First-principles data

[r²SCAN+rVV10] uncovered (110) face of tantalum, surface Ta atom (bonded to 10 Ta, and to Cl and Al of the adsorbate; 0.1 Å above the adsorbate-free surface's top heavy atom; one of 2 alike) beside the adsorbed product of the step AlCl3 → AlCl2* + Cl*, 0.81 nm⁻² coverage (remark: the product may have lower forms): smallest bond length d(Ta–Ta) = 2.80 angstrom, longest Ta-Ta bond distance = 3.32 angstrom, Ta–Cl bond length to the adsorbate = 2.67 angstrom, Ta–Al bond length to the adsorbate = 3.05 angstrom